First-principles data

Within PBEsol, the (110) surface of ZrAg2In in Fm-3m (4.7 Å film) is found to have a work function φ of 4.14 eV.
Within rev-vdW-DF2, the (101) surface of Sr5CaZn4 in P4/mmm (11.3 Å film) is found to have a work function φ of 3.01 eV.
Within HSE06, the (010) surface of Mg2La3Pt2AuIn in Amm2 (13.2 Å film) is found to have a work function φ of 2.72 eV.
the Au₂Ba(110) surface in I4₁/amd (film thickness 6.3 Å) was studied in r²SCAN, where its work function φ equals 2.85 eV.